Calculated properties

Calculations on kesterite-type Cu2ZnGeS4 with LDA+SOC yield a computed largest eigenvalue gap in the neighborhood of the Fermi level of 0.597 eV and a computed gap between the highest occupied and lowest unoccupied levels of 0.597 eV. As measured, it has a band gap of 1.85 eV (kesterite, direct).